First-principles data

Y<sub>2</sub>NpO<sub>6</sub> (Immm, No. 71) by DFT (r2SCAN) => electron effective mass 5.20 m₀
YNi6Ge4 (P-6m2) by DFT (r2SCAN) => EFG V<sub>zz</sub> (Y) -3.91 ×10²¹ V/m², Y quadrupolar asymmetry parameter η<sub>Q</sub> 0.00
YRh<sub>4</sub>In<sub>6</sub> (I-42m, No. 121) by DFT (r2SCAN) => PDOS(E<sub>F</sub>) of yttrium 4d orbitals per eV per atom of Y 0.48, PDOS(E<sub>F</sub>) of rhodium 4d orbitals per eV per atom of Rh 0.45, PDOS(E<sub>F</sub>) of indium 5s orbitals per eV per atom of In 0.052, PDOS(E<sub>F</sub>) of indium 5p orbitals per eV per atom of In 0.50
CuCd<sub>2</sub>InS<sub>4</sub> (I-42m, No. 121) by DFT (r2SCAN) => r2SCAN band gap before spin-orbit correction 0.60 eV